Compound, Symmetry, Functional, Remark, Result
Sn2SeS, "Cm, #8", WC, doubtful: it includes the strain energy of another functional's geometry, ΔE_mix vs. I4/m SnS and I4/m SnSe 5.395 meV/atom
Ni3C, R-3c, PBEsol, -, cell volume per atom 9.5 Å^3/atom
AlB4N5, "I-4m2, #119", PET-MAD-S 1.6 (machine-learned potential), -, cell volume per atom 6.7 Å^3/atom
In3BNSb3, "R3m, #160", r²SCAN, -, formation enthalpy 0.30 eV atom⁻¹